Cs5GeO3(NH)(NH2) in C2/m, no. 12 by r2SCAN meta-GGA => heat of formation -1.04 eV atom⁻¹